Calculated properties

SevenNet-0 (machine-learned potential) gives a neutral Ti vacancy (4-fold site) in a sheet of Ti2N2FBr (24-atom cell, from the pure elements) a formation energy of 8.67 eV. PBE gives Te<sub>i</sub><sup>×</sup> in ZrTe<sub>2</sub> in P-3m1, #164 (supercell of 27 atoms, under tellurium-rich conditions) (remark: doubtful: it includes the strain energy of another functional's geometry) a formation energy of 3.46 eV. SevenNet-l3i5 (machine-learned potential) gives v<sub>O</sub><sup>×</sup> (next to 1 Hf and 1 Ti) in TiHfPb<sub>2</sub>O<sub>6</sub> in P4mm, #99 (30-atom supercell, elemental reference states) a formation energy of 5.34 eV. LDA predicts that v<sub>Zr</sub><sup>×</sup> (site 3 of 3) in Zr<sub>6</sub>CN<sub>5</sub> in P-3m1, #164 (36-atom supercell, elemental reference states) (remark: doubtful: it includes the strain energy of another functional's geometry) has a formation energy of 4.26 eV. PBE gives v<sub>Ba</sub><sup>×</sup> in TaBiBa<sub>2</sub>O<sub>6</sub> in I4/m, #87 (30-atom supercell, elemental reference states) a formation energy of 6.49 eV. PBEsol predicts that a neutral Zn vacancy in ZnSb2O6 in P42/mnm (36-atom cell, from the pure elements) has a formation energy of 6.78 eV. PET-OMAD-S (machine-learned potential) gives H<sub>i</sub><sup>×</sup> in β-AuTi<sub>3</sub> (supercell of 32 atoms, under gold-rich conditions) a formation energy of -0.51 eV. r2SCAN gives Nb<sub>i</sub><sup>×</sup> in NbPb<sub>2</sub>ScO<sub>6</sub> in Amm2, #38 (30-atom supercell, elemental reference states) (remark: doubtful: it includes the strain energy of another functional's geometry) a formation energy of 4.28 eV. PET-MAD-S 1.6 (machine-learned potential) gives a neutral Mg vacancy (site 3 of 3) in Mg5S4Te in R-3m (30-atom cell, from the pure elements) a formation energy of 3.54 eV. r2SCAN gives Te<sub>Zn</sub><sup>×</sup> in ZnHg<sub>3</sub>Se<sub>2</sub>Te<sub>2</sub> in P1, #1 (32-atom supercell, elemental reference states) a formation energy of 2.25 eV. PBE gives Li<sub>i</sub><sup>×</sup> in AlGa<sub>2</sub>InO<sub>6</sub> in Cm, #8 (30-atom supercell, elemental reference states) a formation energy of -0.26 eV. PET-OMat-S (machine-learned potential) gives v<sub>Ga</sub><sup>×</sup> (site 3 of 3) in GaInTe<sub>2</sub> in Pm, #6 (24-atom supercell, elemental reference states) a formation energy of 0.29 eV. MACE-MPA-0 (machine-learned potential) predicts that Te<sub>Se</sub><sup>×</sup> (site 1 of 2) in Mo<sub>2</sub>SSe<sub>2</sub>Te in P3m1, #156 (24-atom supercell, elemental reference states) (remark: doubtful: it includes the strain energy of another functional's geometry) has a formation energy of 0.69 eV. PBE gives S<sub>i</sub><sup>×</sup> in orthorhombic InS in Pnnm, #58 (supercell of 32 atoms, under indium-rich conditions) (remark: doubtful: it includes the strain energy of another functional's geometry) a formation energy of 2.62 eV. PBE predicts that Zr<sub>Ti</sub><sup>×</sup> in Ti<sub>2</sub>ZrN<sub>3</sub> in P-3m1, #164 (24-atom supercell, elemental reference states) has a formation energy of 0.19 eV. PBE gives v<sub>P</sub><sup>×</sup> in AlInAsP in Pmm2, #25 (32-atom supercell, elemental reference states) (remark: doubtful: it includes the strain energy of another functional's geometry) a formation energy of 3.05 eV. PET-OMAD-S (machine-learned potential) predicts that v<sub>Ta</sub><sup>×</sup> (site 2 of 2) in NbTa<sub>3</sub>C<sub>4</sub> in P4/mmm, #123 (32-atom supercell, elemental reference states) has a formation energy of 4.34 eV. LAK gives H<sub>i</sub><sup>×</sup> in Ge<sub>3</sub>Si<sub>7</sub> in P1, #1 (supercell of 30 atoms, under germanium-rich conditions) (remark: doubtful: it includes the strain energy of another functional's geometry) a formation energy of 1.76 eV. SevenNet-0 (machine-learned potential) gives v<sub>Al</sub><sup>×</sup> in zincblende AlAs in F-43m, #216 (supercell of 32 atoms, under arsenic-rich conditions) a formation energy of 1.30 eV. PET-OMAD-S (machine-learned potential) gives a neutral Ge vacancy in ZnGeP2 in P-4m2 (32-atom cell, from the pure elements) a formation energy of 3.80 eV. MACE-MPA-0+D3(BJ) (machine-learned potential) gives a neutral Se vacancy (site 2 of 3) in Mo2SSe3 in P-6m2 (36-atom cell, from the pure elements) a formation energy of 2.74 eV. PBEsol predicts that v<sub>Te</sub><sup>×</sup> in HgCdSTe in P3m1, #156 (36-atom supercell, elemental reference states) (remark: doubtful) has a formation energy of 1.63 eV. r2SCAN predicts that a neutral Th vacancy in ThTe2I2 in C2/m (30-atom cell, from the pure elements) (remark: doubtful: it includes the strain energy of another functional's geometry) has a formation energy of 6.89 eV. PBE gives v<sub>F</sub><sup>×</sup> in AuNaF<sub>4</sub> in I4/mcm, #140 (24-atom supercell, elemental reference states) (remark: doubtful: it includes the strain energy of another functional's geometry) a formation energy of 2.66 eV. LDA gives v<sub>Ge</sub><sup>×</sup> in SnGeO<sub>4</sub> in P2/c, #13 (24-atom supercell, elemental reference states) (remark: doubtful: it includes the strain energy of another functional's geometry) a formation energy of 12.45 eV. PBEsol predicts that As<sub>Ga</sub><sup>×</sup> in CuAu-ordered Ga<sub>2</sub>PAs (32-atom supercell, elemental reference states) has a formation energy of 2.24 eV. PBEsol predicts that Ni<sub>Fe</sub><sup>×</sup> in FeNi in P-6m2, #187 (supercell of 36 atoms, under nickel-rich conditions) has a formation energy of -0.20 eV. rev-vdW-DF2 gives B<sub>i</sub><sup>×</sup> in δ-MoN in P6<sub>3</sub>mc, #186 (supercell of 32 atoms, under molybdenum-rich conditions) (remark: doubtful: it includes the strain energy of another functional's geometry) a formation energy of 3.59 eV. LDA predicts that a neutral Se-on-Mo antisite in TaMoSe4 in P-6m2 (24-atom cell, from the pure elements) (remark: doubtful: it includes the strain energy of another functional's geometry) has a formation energy of 4.34 eV. r2SCAN predicts that v<sub>Ge</sub><sup>×</sup> (site 2 of 7) in Ge<sub>7</sub>Si in R3m, #160 (supercell of 32 atoms, under germanium-rich conditions) (remark: doubtful) has a formation energy of 2.60 eV. PET-OMat-S (machine-learned potential) gives a neutral Te-on-S antisite in Pb5S4Te in I4/m (30-atom cell, from the pure elements) a formation energy of 0.42 eV. PBE+rVV10L gives a neutral Sn-on-Si antisite (next to 2 Ge, 1 Si and 1 Sn) in SnGeSi in Pm (24-atom cell, from the pure elements) (remark: doubtful: it includes the strain energy of another functional's geometry) a formation energy of -0.01 eV.